DFT results

| Compound | Symmetry | Case | Functional | Remark | Result | experimental value |
|---|---|---|---|---|---|---|
| InBr (indium monobromide) | Cmcm | - | DFT-r2SCAN | - | formation energy -0.8 eV/atom | formation enthalpy = -175.3 kJ/mol (298.15 K) |
| perovskite potassium trifluoromagnesate | - | lattice parameters and atomic positions from r2SCAN+rVV10 | DFT-r2SCAN | of the electrons alone, at long wavelengths | refractive index 1.43; birefringence 0.000 | refractive index = 1.392 (at 589 nm) |
| TiOCl (titanium(III) oxide chloride) | Pmmn | - | r2SCAN0 | in its own antiferromagnetic order | magnetic moment 0.0 μB/atom | - |
| K3NaSn3Se8 | P4/nbm | on the r2SCAN+rVV10 structure | G₀W₀@HSE06 | - | computed least direct gap 3.15 eV | - |
| schafarzikite (FeSb₂O₄) | - | - | vdW-DF3-opt2 | - | lattice constant a 8.529 Å; lattice constant c 5.844 Å | a = 8.61, c = 5.93 Å (schafarzikite) |
| filled skutterudite Fe₄CeP₁₂ | Im3̄ | - | DFT-r2SCAN | - | isotropic shear modulus 145 GPa; isotropic Young's modulus 339 GPa; isotropic Poisson's ratio 0.165; elastic constant C11 375 GPa; elastic constant C12 65.6 GPa; elastic constant C13 65.6 GPa | - |
| Mg₃SrSiN₄ | I4₁/a | - | DFT (LDA) | - | computed least direct gap 3.13 eV | - |
| CoP2 | P21/c | - | DFT-r2SCAN | - | formation energy -0.5 eV/atom | - |